Computed values

Nb4Au (R-3m), (01-12) surface; r2SCAN; WF: 3.67 eV
CaFe3O5 (Cmcm, #63), (1 3 2) face; r2SCAN; WF: 3.60 eV
MgIrGe (Pnma, #62), (1 0 1) face; r2SCAN; WF: 3.90 eV
Nb4CoSi (P4/mcc, #124), (2 0 1) face, spin-unpolarized; r2SCAN; WF: 3.97 eV
YPd8Au2 (C2/m, #12), (5 1 -1) face; r2SCAN; WF: 4.74 eV
MnCo3 (Fm-3m, #225), (3 3 1) face; r2SCAN; WF: 4.45 eV
Ti2MoIr (Fm-3m, #225), (3 3 1) face; r2SCAN+rVV10; WF: 4.20 eV
Ta2NiSi2 (C2/m, #12), (0 0 1) face, spin-unpolarized; r2SCAN; WF: 4.85 eV
C11b Hf2Cu, (1 0 2) face; r2SCAN; WF: 3.98 eV
Zr3In2N (P4132), (210) surface; r2SCAN; WF: 3.72 eV
Ta2V3Si3 (Ibam, #72), (2 3 1) face; r2SCAN; WF: 4.27 eV
AlTi2O5 (Cmcm, #63), (0 2 3) face; r2SCAN; WF: 3.58 eV
LiTi2Ir3 (P-3m1, #164), (20-21) face; r2SCAN; WF: 3.58 eV
Ti2CS (P63/mmc), (10-12) surface; r2SCAN+rVV10; WF: 3.29 eV
Fe5Pt6Al (Cmmm, #65), (1 3 2) face; r2SCAN; WF: 4.79 eV
LaScNiP2 (P-3m1, #164), (01-12) face, spin-unpolarized; r2SCAN; WF: 2.85 eV
Th4Ge3Sb (Cmmm, #65), (2 0 1) face; r2SCAN; WF: 3.67 eV
YNiCu (Cmcm, #63), (0 1 1) face, spin-unpolarized; r2SCAN; WF: 3.21 eV
Hf2Sn (I4/mcm), (111) surface; r2SCAN; WF: 3.73 eV
BaPt (P6_3/mmc, #194), (10-12) face; r2SCAN; WF: 2.40 eV
LaPd2In2 (P2_1/m, #11), (1 1 1) face; r2SCAN; WF: 3.76 eV
Heusler Co2MnGe, (3 3 1) face; r2SCAN; WF: 4.28 eV
ScMg2Au3 (P-3m1, #164), (10-14) face; r2SCAN; WF: 3.92 eV
A15 Nb3Pt (Pm-3n, #223), (1 1 0) face; PBEsol; WF: 4.09 eV
Ti4TaMo (C2/m), (110) surface; r2SCAN; WF: 3.45 eV
BaMnO4 (Pnma, #62), (0 0 1) face; r2SCAN; WF: 5.48 eV
Sc4ZrO (C2/c, #15), (0 1 0) face; r2SCAN+rVV10; WF: 3.52 eV
Hf4NbN5 (I4/m, #87), (1 0 0) face; r2SCAN; WF: 2.53 eV
Zr9O2N4 (P-3c1, #165), (01-13) face; r2SCAN; WF: 2.91 eV
ScTi4N6 (Cmcm, #63), (1 5 4) face; r2SCAN; WF: 3.08 eV
Sc2Ir5BeB2 (P4/mbm), (101) surface; r2SCAN; WF: 3.91 eV
Th (Fm-3m, #225), (3 3 1) face; r2SCAN; WF: 3.11 eV; vs measured: Th (fcc (α-Th), Fm-3m): work function = 3.4 eV